DFT results

We ran HSE06 on interstitial H in amorphous In-Sn-Zn oxide (In:Sn:Zn = 3:1:2) (18 sampled sites that can trap electrons, Fermi level at the conduction band minimum) (remark: a learned potential made the glass; not checked against measurements) and found that its proportion of sites with a stable charge of +1 is 100 %.